First-principles data

crystal, space group, functional, result
Mg3Zn4Se7, R3m, PET-OMat-S (machine-learned potential), formation energy -0.93 eV/atom
Cd3HgZn2Te6, P3m1, PET-OMat-S (machine-learned potential), elastic constant C44 13.28 GPa; Poisson's ratio (Hill average) 0.319; longitudinal speed of sound in a polycrystal 3.108 km/s; transverse speed of sound in a polycrystal 1.603 km/s; elastic Debye temperature 164.7 K